## interstitial O near the interface of amorphous HfO2 on amorphous InGa3Zn2O8, 2.5 Å into the amorphous HfO2 from interface 1, bonded to 2 Hf + 1 O at charge +2, bonded to 3 Hf + 1 Zn at charge -2
HISS results
remark: one site in one model; shallow levels aren't counted; includes a wider rearrangement of the stack; the defect moves or rebonds away from this site; its depth differs with its charge
stable charge state q at E_F = E_V (amorphous InGa3Zn2O8): 2 e
stable charge state at the CBM of amorphous InGa3Zn2O8: -2 e

## substitutional C on an O site near the amorphous Al2O3/amorphous InGa3Zn2O8 interface, 5.9 Å into the a-InGa3Zn2O8 from interface 1
TASK results
remark: one site in one model; shallow levels aren't counted; includes a wider rearrangement of the stack
stable charge state q at E_F = E_V (amorphous InGa3Zn2O8): 6 e
stable charge state at the CBM of amorphous InGa3Zn2O8: 4 e